Calculated properties

According to DD-PBE0 on HSE06 geometries, the Na_Mg-V_Mg complex in rock-salt magnesia (charge -1, spin 1, about C2v symmetry, nucleus: Mg with 6 O at 2.02 to 2.17 Å, 2.17 Å from the atom with the most spin, mean of 2 alike) has a quadrupole coupling eQVzz/h of ²⁵Mg of 5.70 MHz and a net spin on the atom (in its Voronoi cell) of 0.010 electrons.